DFT results

TaN [P-62m], C bound to the N vacancy
functional: PBEsol on rescaled r2SCAN geometries
remark: not checked against measurements; the lowest interstitial has a host atom off its site, which may take a high barrier to reach; in the undisturbed crystal it would dissolve less, bind to vacancies much more strongly and perhaps move faster
log10 of the vacancy concentration per host atom required to trap 50% of the C at 100 °C: -57.3
log10 of the vacancy concentration per host atom required to trap 50% of the C at 400 °C: -31.5
log10 of the vacancy concentration per host atom required to trap 50% of the C at 800 °C: -19.5